Relaxed structures from a DFT study of V on Si's site at the perfect screw dislocation in SiC (F-43m)

They can include metastable forms and reference structures, such as a clean host or a free molecule. Learned potentials proposed many of the starting structures, and made any amorphous part.

The defect in the dipole's cell (C288Si287V, net moment 1 μB), relaxed in r2SCAN:
576
Lattice="16.3671 -15.1168 1.5399 15.8743 15.1168 -1.5401 0 0 12.3218" pbc="T T T"
Si 23.153 7.868 -0.748
C 10.638 7.192 -0.569
C 21.36 7.272 -0.591
Si 10.642 5.307 -0.518
Si 12.421 7.832 -0.464
Si 19.551 10.422 -0.461
C 14.235 4.709 -0.38
C 19.58 4.761 -0.437
Si 16.011 5.357 -0.375
C 16 7.244 -0.41
Si 17.78 7.89 -0.439
C 12.417 9.717 -0.437
C 17.77 9.778 -0.399
Si 14.192 10.365 -0.366
Si 14.263 2.822 -0.269
C 14.172 12.251 -0.254
Si 15.935 12.909 -0.222
Si 31.339 0.306 0.022
C 15.88 14.795 -0.026
C 10.923 -0.391 0.051
Si 4.423 0.368 0.069
C 19.768 -2.809 0.312
Si 10.876 -2.28 0.298
C 4.374 2.248 0.298
Si 27.688 2.781 0.319
Si 21.541 -2.157 0.366
C 25.913 2.119 0.404
C 9.127 -2.991 0.524
Si 6.147 2.868 0.504
Si 9.094 -4.819 0.601
C 6.143 4.755 0.583
C 23.395 -5.35 0.663
Si 24.062 5.339 0.693
C 24.064 7.228 0.737
C 7.284 -5.364 0.84
Si 7.937 5.341 0.816
C 7.941 7.232 0.77
Si 25.183 -4.755 0.89
C 25.164 -2.846 0.94
C 22.263 4.766 0.915
Si 9.734 7.834 0.926
Si 22.279 2.89 0.985
Si 20.464 7.901 0.987
C 20.46 9.794 1.034
Si 5.422 -2.138 1.144
C 8.271 -0.462 1.123
C 9.805 2.145 1.077
C 11.551 4.686 1.068
Si 13.331 5.328 1.134
Si 18.686 5.381 1.113
C 13.321 7.215 1.094
C 18.679 7.268 1.084
Si 15.1 7.861 1.13
Si 11.516 10.347 1.087
C 3.65 -2.801 1.201
Si 26.943 -2.254 1.21
C 20.494 2.253 1.216
Si 11.575 2.797 1.18
C 16.909 4.736 1.175
C 15.089 9.747 1.166
Si 16.865 10.396 1.168
C 15.165 2.194 1.31
Si 16.932 2.849 1.286
C 16.837 12.283 1.282
C 26.823 -0.377 1.479
C 18.756 -0.292 1.546
Si 1.753 0.338 1.55
Si 9.947 0.266 1.464
Si 15.225 0.308 1.516
Si 20.494 0.372 1.471
C 13.473 -0.35 1.56
C 5.319 -0.257 1.577
Si 28.644 0.279 1.553
C 15.411 -12.924 1.748
Si 13.517 -2.236 1.75
Si 17.177 -12.268 1.772
C 17.082 -2.834 1.771
Si 18.848 -2.177 1.789
C 28.6 2.162 1.809
Si 3.476 2.874 1.841
C 17.154 -10.382 1.878
Si 13.575 -9.795 1.916
Si 18.929 -9.736 1.941
Si 15.344 -7.258 1.92
C 15.333 -5.371 1.884
Si 17.108 -4.722 1.883
C 11.753 -2.889 1.854
C 11.794 -10.442 1.98
C 13.566 -7.906 1.955
C 18.922 -7.85 1.968
C 20.695 -5.326 2.016
Si 11.762 -4.774 1.959
C 22.46 -2.813 2.039
Si 8.18 -2.251 2.011
Si 9.983 -7.288 2.121
Si 20.703 -7.214 2.064
C 9.984 -5.409 2.121
Si 22.484 -4.714 2.141
Si 6.998 0.445 2.107
C 7.054 2.309 2.097
Si 24.973 2.781 2.08
C 24.981 4.685 2.158
Si 23.155 7.872 2.331
Si 6.377 -4.699 2.444
C 8.858 4.7 2.429
C 26.1 -5.398 2.458
C 6.385 -2.796 2.539
Si 24.249 -2.239 2.455
V 23.146 0.198 2.501
C 23.194 2.237 2.459
Si 8.859 2.806 2.495
Si 21.368 5.375 2.497
C 10.634 7.212 2.51
C 21.364 7.265 2.491
C 19.583 4.756 2.645
Si 10.644 5.32 2.562
Si 12.419 7.84 2.615
Si 17.778 7.887 2.641
C 12.41 9.727 2.642
Si 19.549 10.416 2.619
C 27.87 -2.884 2.734
C 14.231 4.704 2.7
Si 16.008 5.353 2.705
C 15.998 7.241 2.67
C 17.768 9.774 2.681
Si 14.188 10.37 2.714
Si 2.729 -2.177 2.806
Si 29.638 -2.235 2.841
C 12.481 2.161 2.784
C 17.831 2.224 2.848
Si 14.255 2.815 2.813
Si 19.599 2.872 2.756
C 14.163 12.258 2.826
Si 15.931 12.912 2.859
C 29.591 -0.349 3.037
Si 12.534 0.279 3.049
C 10.731 -0.376 3.136
C 2.631 -0.294 3.057
C 16.125 -0.322 3.084
C 21.349 -0.3 3.07
Si 17.872 0.338 3.054
Si 31.346 0.308 3.081
Si 4.366 0.359 3.141
C 15.869 14.798 3.056
Si 26.072 0.321 3.161
C 18.077 -12.892 3.29
Si 14.502 -12.302 3.321
C 14.417 -2.866 3.306
Si 16.179 -2.208 3.276
C 14.477 -10.413 3.432
Si 16.254 -9.764 3.427
Si 14.436 -4.752 3.416
C 19.754 -2.817 3.4
Si 10.833 -2.253 3.378
C 4.373 2.25 3.379
Si 27.707 2.812 3.414
C 19.828 -10.358 3.489
C 16.243 -7.876 3.461
Si 12.668 -7.286 3.513
Si 18.021 -7.231 3.491
C 12.664 -5.401 3.484
C 18.009 -5.344 3.451
Si 19.787 -4.703 3.514
Si 21.522 -2.162 3.467
C 25.941 2.178 3.516
Si 10.892 -9.811 3.566
Si 21.608 -9.726 3.628
C 10.888 -7.927 3.615
C 21.607 -7.844 3.637
C 9.045 -2.821 3.6
Si 6.137 2.924 3.595
C 23.4 -5.354 3.744
Si 9.063 -4.746 3.678
C 6.139 4.785 3.671
Si 23.399 -7.243 3.795
C 24.368 -0.265 3.797
Si 24.058 5.325 3.767
C 24.062 7.219 3.813
C 7.279 -5.35 3.921
Si 7.941 5.349 3.897
C 7.942 7.238 3.852
Si 25.202 -4.779 3.96
C 25.217 -2.917 4.008
C 22.269 4.72 3.996
Si 9.732 7.844 4.015
Si 22.285 2.81 4.065
C 11.545 4.677 4.146
Si 20.46 7.897 4.064
C 20.453 9.785 4.114
Si 5.423 -2.16 4.222
C 9.786 2.118 4.178
Si 13.328 5.324 4.213
Si 18.684 5.378 4.191
C 13.319 7.213 4.171
C 18.677 7.265 4.164
Si 15.099 7.86 4.209
C 15.089 9.748 4.244
Si 11.513 10.35 4.175
Si 16.866 10.398 4.246
C 3.65 -2.812 4.279
Si 26.99 -2.257 4.281
C 20.494 2.231 4.3
Si 11.566 2.782 4.267
C 16.908 4.735 4.255
C 15.164 2.193 4.387
Si 16.93 2.848 4.365
C 16.84 12.286 4.359
C 13.47 -0.354 4.609
C 27.043 -0.373 4.56
C 5.26 -0.292 4.633
C 18.758 -0.295 4.635
Si 1.751 0.339 4.64
Si 15.22 0.305 4.579
Si 28.744 0.289 4.632
Si 6.98 0.417 4.623
Si 20.513 0.355 4.565
Si 9.901 0.241 4.722
C 15.412 -12.923 4.825
Si 17.178 -12.268 4.85
Si 13.512 -2.24 4.818
C 11.748 -2.896 4.911
C 17.078 -2.835 4.856
Si 18.842 -2.178 4.876
C 28.626 2.171 4.889
Si 3.475 2.875 4.924
C 17.155 -10.382 4.958
Si 13.58 -9.785 4.999
Si 18.931 -9.737 5.021
C 13.569 -7.9 5.038
C 18.923 -7.851 5.048
Si 15.345 -7.255 5.002
C 15.334 -5.37 4.967
Si 11.759 -4.779 5.027
Si 17.107 -4.721 4.966
C 11.804 -10.423 5.066
Si 20.705 -7.217 5.144
C 20.697 -5.33 5.096
C 22.482 -2.818 5.116
Si 9.98 -7.294 5.182
C 9.98 -5.412 5.17
Si 22.484 -4.71 5.22
C 7.043 2.24 5.155
Si 24.962 2.801 5.184
C 24.971 4.693 5.246
Si 8.174 -2.302 5.267
C 24.43 -0.452 5.298
Si 23.153 7.864 5.41
Si 6.367 -4.713 5.531
Si 24.292 -2.302 5.486
C 8.849 4.693 5.507
C 26.094 -5.382 5.557
C 6.367 -2.824 5.641
C 8.264 -0.472 5.608
C 23.168 2.23 5.607
Si 8.839 2.798 5.573
Si 10.641 5.31 5.639
Si 21.364 5.379 5.563
C 10.637 7.198 5.585
C 21.362 7.264 5.564
C 19.582 4.753 5.722
Si 12.42 7.835 5.693
Si 17.779 7.889 5.72
C 12.415 9.721 5.72
Si 19.551 10.422 5.698
C 27.865 -2.884 5.83
Si 19.596 2.869 5.832
C 14.235 4.709 5.78
Si 16.01 5.357 5.785
C 15.999 7.244 5.75
C 17.769 9.778 5.761
Si 14.191 10.367 5.793
Si 2.734 -2.171 5.885
Si 29.635 -2.234 5.931
C 12.499 2.165 5.865
C 17.827 2.223 5.928
Si 14.263 2.822 5.892
C 14.171 12.253 5.905
Si 15.936 12.91 5.938
C 2.661 -0.287 6.141
C 21.378 -0.299 6.143
C 29.598 -0.349 6.147
Si 12.617 0.279 6.127
Si 17.859 0.337 6.13
Si 26.063 0.256 6.088
C 15.882 14.796 6.134
C 10.923 -0.392 6.212
C 16.105 -0.321 6.165
Si 31.348 0.309 6.179
Si 4.423 0.368 6.229
Si 23.086 0.43 6.21
C 18.076 -12.891 6.371
Si 14.515 -12.292 6.404
C 14.406 -2.862 6.387
Si 16.17 -2.207 6.357
C 14.485 -10.407 6.512
Si 16.259 -9.76 6.508
C 16.247 -7.874 6.541
C 18.013 -5.342 6.531
Si 14.431 -4.749 6.497
C 19.765 -2.814 6.478
Si 10.876 -2.281 6.459
Si 21.538 -2.162 6.541
C 4.375 2.248 6.459
Si 27.696 2.789 6.488
C 19.829 -10.356 6.57
Si 10.888 -9.802 6.649
Si 12.664 -7.281 6.594
Si 18.024 -7.228 6.571
C 12.655 -5.394 6.565
Si 19.792 -4.7 6.594
C 25.917 2.125 6.581
Si 21.607 -9.719 6.719
C 10.88 -7.912 6.697
C 21.607 -7.838 6.723
C 9.126 -2.992 6.685
Si 6.148 2.868 6.665
C 6.143 4.754 6.744
C 23.399 -5.344 6.828
Si 9.093 -4.821 6.762
Si 23.4 -7.237 6.879
Si 24.063 5.347 6.854
C 7.941 7.229 6.931
C 24.065 7.233 6.899
C 7.283 -5.367 7
Si 7.937 5.34 6.976
Si 25.186 -4.743 7.065
C 25.172 -2.827 7.138
C 22.261 4.785 7.079
Si 9.736 7.828 7.085
Si 20.464 7.901 7.143
C 9.805 2.145 7.237
Si 22.26 2.928 7.158
C 11.55 4.687 7.226
C 18.68 7.268 7.243
C 20.46 9.794 7.192
Si 11.517 10.343 7.249
Si 5.422 -2.139 7.304
C 8.271 -0.462 7.283
Si 11.575 2.797 7.34
C 16.909 4.736 7.335
Si 13.33 5.328 7.294
Si 18.687 5.38 7.271
C 13.32 7.216 7.253
Si 15.099 7.861 7.29
C 15.088 9.748 7.326
Si 16.864 10.396 7.328
C 3.649 -2.801 7.361
Si 26.962 -2.251 7.372
C 20.495 2.248 7.381
Si 16.931 2.849 7.448
C 16.835 12.283 7.443
C 15.164 2.195 7.472
C 26.884 -0.375 7.64
Si 9.947 0.266 7.625
Si 20.486 0.359 7.635
C 13.472 -0.35 7.724
C 5.318 -0.258 7.738
C 18.751 -0.294 7.709
Si 1.754 0.339 7.71
Si 15.224 0.308 7.681
Si 28.674 0.283 7.714
C 15.415 -12.921 7.909
Si 17.18 -12.266 7.933
C 17.08 -2.834 7.933
Si 13.516 -2.236 7.912
C 17.157 -10.379 8.039
C 15.334 -5.37 8.045
Si 17.108 -4.72 8.044
C 11.753 -2.888 8.015
Si 18.846 -2.178 7.952
C 28.61 2.164 7.971
Si 3.476 2.875 8.002
C 11.796 -10.437 8.142
Si 13.578 -9.791 8.077
Si 18.931 -9.734 8.102
C 13.567 -7.904 8.116
C 18.925 -7.846 8.129
Si 15.345 -7.257 8.081
Si 11.762 -4.773 8.12
Si 20.707 -7.208 8.226
C 20.704 -5.318 8.179
C 22.505 -2.792 8.212
Si 8.181 -2.251 8.171
Si 9.984 -7.286 8.282
C 9.984 -5.407 8.283
Si 22.495 -4.695 8.306
Si 6.998 0.443 8.268
C 7.053 2.308 8.258
Si 24.984 2.811 8.263
C 24.982 4.7 8.322
Si 23.156 7.879 8.492
C 26.105 -5.411 8.62
Si 6.377 -4.698 8.603
C 8.857 4.697 8.59
C 6.385 -2.796 8.699
Si 24.306 -2.249 8.72
Si 23.115 0.457 8.658
C 23.178 2.32 8.658
Si 8.859 2.805 8.656
Si 10.644 5.315 8.722
Si 21.363 5.397 8.661
C 10.636 7.204 8.671
C 21.363 7.278 8.651
C 19.583 4.761 8.805
C 15.998 7.242 8.83
Si 12.419 7.837 8.776
Si 17.778 7.887 8.801
C 12.411 9.724 8.804
C 17.768 9.775 8.841
Si 19.549 10.417 8.779
C 27.877 -2.89 8.896
C 12.48 2.162 8.945
Si 19.599 2.877 8.918
C 14.23 4.705 8.861
Si 16.008 5.354 8.866
Si 14.188 10.369 8.876
Si 2.728 -2.177 8.967
Si 29.641 -2.236 9.003
C 17.832 2.227 9.009
Si 14.255 2.816 8.974
C 14.163 12.256 8.99
Si 15.93 12.911 9.022
C 29.602 -0.351 9.202
C 2.63 -0.294 9.218
C 16.131 -0.32 9.249
C 21.442 -0.253 9.201
Si 12.533 0.28 9.211
Si 17.879 0.341 9.218
Si 31.351 0.308 9.244
C 15.867 14.797 9.222
C 10.731 -0.375 9.297
Si 26.083 0.269 9.292
Si 4.365 0.358 9.302
Si 16.181 -2.206 9.438
C 18.079 -12.891 9.451
Si 14.508 -12.298 9.483
C 14.419 -2.864 9.467
Si 10.833 -2.251 9.539
C 4.372 2.249 9.54
C 14.481 -10.41 9.593
C 19.828 -10.358 9.65
Si 16.256 -9.761 9.588
C 16.246 -7.873 9.622
C 12.665 -5.399 9.645
C 18.015 -5.337 9.611
Si 14.438 -4.75 9.577
C 19.77 -2.799 9.554
Si 21.543 -2.135 9.611
C 24.408 -0.47 9.588
Si 27.703 2.798 9.574
Si 10.896 -9.805 9.729
Si 12.67 -7.283 9.674
Si 18.024 -7.226 9.652
Si 19.795 -4.691 9.673
C 25.934 2.146 9.675
Si 21.607 -9.727 9.789
C 10.89 -7.923 9.777
C 21.606 -7.846 9.798
Si 9.064 -4.743 9.84
C 9.045 -2.819 9.761
Si 6.136 2.922 9.756
C 6.138 4.782 9.832
C 23.402 -5.364 9.907
Si 24.059 5.344 9.934
Si 23.397 -7.248 9.956
C 7.942 7.231 10.014
C 24.064 7.232 9.975
C 7.279 -5.345 10.082
Si 25.214 -4.821 10.137
Si 7.94 5.344 10.059
C 25.248 -2.994 10.204
Si 22.274 2.882 10.242
C 22.263 4.765 10.164
Si 9.736 7.826 10.182
Si 20.459 7.903 10.228
C 9.785 2.118 10.34
C 11.545 4.676 10.309
C 13.319 7.212 10.333
C 18.677 7.268 10.325
C 20.453 9.789 10.276
Si 11.514 10.34 10.342
C 3.649 -2.812 10.439
Si 5.423 -2.16 10.383
Si 11.565 2.782 10.428
C 16.907 4.737 10.416
Si 13.328 5.323 10.375
Si 18.684 5.382 10.353
Si 15.099 7.86 10.371
C 15.09 9.747 10.406
Si 16.867 10.397 10.408
Si 26.995 -2.279 10.45
C 15.164 2.195 10.548
C 20.5 2.256 10.462
Si 16.931 2.85 10.526
C 16.84 12.285 10.521
C 27.044 -0.393 10.713
Si 15.222 0.307 10.741
Si 20.561 0.38 10.712
C 13.472 -0.353 10.77
C 5.26 -0.292 10.794
C 18.794 -0.283 10.79
Si 1.75 0.338 10.803
Si 28.737 0.279 10.794
Si 6.979 0.417 10.784
Si 9.901 0.242 10.883
C 15.415 -12.922 10.986
Si 17.18 -12.268 11.011
C 17.087 -2.829 11.015
Si 13.514 -2.238 10.98
Si 18.855 -2.169 11.031
C 28.625 2.163 11.049
C 17.156 -10.381 11.119
C 15.337 -5.367 11.127
Si 17.112 -4.717 11.126
C 11.75 -2.894 11.072
Si 3.474 2.874 11.085
C 11.802 -10.431 11.226
Si 13.58 -9.788 11.16
Si 18.931 -9.736 11.182
C 13.569 -7.901 11.199
C 18.923 -7.85 11.208
Si 15.347 -7.255 11.163
Si 11.761 -4.777 11.188
C 24.384 -0.476 11.235
Si 9.983 -7.288 11.344
Si 20.704 -7.216 11.304
C 9.982 -5.408 11.331
C 20.697 -5.329 11.255
C 22.483 -2.822 11.268
C 7.043 2.24 11.317
Si 24.967 2.804 11.332
Si 22.483 -4.711 11.376
Si 8.174 -2.301 11.429
C 24.975 4.697 11.401
Si 24.291 -2.297 11.611
C 26.103 -5.415 11.727
Si 6.367 -4.711 11.693
C 23.177 2.25 11.726
Si 8.839 2.798 11.735
C 8.849 4.691 11.669
Si 21.362 5.391 11.735
C 6.367 -2.822 11.802
C 8.264 -0.471 11.77
C 27.867 -2.894 12.001
Si 2.734 -2.172 12.047
C 12.499 2.165 12.026
Si 19.597 2.878 11.996
Si 29.632 -2.239 12.097
C 17.828 2.226 12.087
Si 25.996 0.24 12.198
C 29.586 -0.354 12.315
C 2.661 -0.288 12.303
C 16.115 -0.319 12.323
C 21.421 -0.28 12.323
Si 12.617 0.28 12.288
Si 17.874 0.341 12.285
Si 23.179 0.427 12.274
C 18.075 -12.892 12.533
C 14.41 -2.86 12.547
Si 16.176 -2.205 12.516
Si 14.512 -12.296 12.563
C 14.484 -10.41 12.673
C 19.828 -10.358 12.731
Si 16.257 -9.761 12.669
C 16.246 -7.874 12.702
Si 18.023 -7.229 12.732
C 12.657 -5.393 12.726
C 18.013 -5.341 12.692
Si 14.433 -4.747 12.657
Si 10.889 -9.802 12.809
Si 12.665 -7.28 12.755
Si 19.791 -4.698 12.751
Si 21.606 -9.721 12.879
C 10.882 -7.911 12.857
C 21.605 -7.84 12.882
Si 23.399 -7.242 13.037
